With r2SCAN, we obtain for AlB2-type TiB2 (P6/mmm) an average linear coefficient of thermal expansion (CTE) at 1000 K of 7.9 10⁻⁶/K and an average linear coefficient of thermal expansion (CTE) at 1300 K of 8.1 10⁻⁶/K. With r2SCAN, we obtain for Pd₄Au₃In intermetallic (#139) a ρ(300 K) of 4.9 μΩ·cm.